Q: What does DFT-r2SCAN give for IrPSe (Pca2_1) (evaluated at temperature T = 300 K)?
A: The lattice thermal conductivity within one 100 nm grain (a) is 15 W/(m K), the lattice thermal conductivity within one 100 nm grain (b) is 12 W/(m K) and the lattice thermal conductivity within one 100 nm grain (c) is 15 W/(m K).

Q: What does DFT-r2SCAN give for the rubidium palladium oxide RbPd2O3 (R-3m) (evaluated at temperature T = 600 K)?
A: The lattice thermal conductivity is 3.2 W/(m K), the isotopically pure lattice thermal conductivity is 3.3 W/(m K), the lattice thermal conductivity in 100 nm grains is 2.8 W/(m K), the lattice thermal diffusivity is 1.5 mm²/s, the isochoric heat capacity is 2.22 MJ/(m³ K) and the heat capacity weighted anharmonic linewidth percent of frequency is 2.4.

Task: estimate the r2SCAN+U result for CsV(SO4)2 (P-3).
Answer: energy above hull 0.0 meV/atom and density 3.40 g/cm³

Task: estimate the DFT-r2SCAN result for Sr2Ti4O9F2 (C2/m).
Answer: rms displacement at 298 K (Sr, a) 0.108 Å, rms displacement at 298 K (Sr, b) 0.079 Å, rms displacement at 298 K (Sr, c) 0.114 Å, rms displacement at 298 K (Ti, a) 0.069 Å, rms displacement at 298 K (Ti, b) 0.063 Å and rms displacement at 298 K (Ti, c) 0.071 Å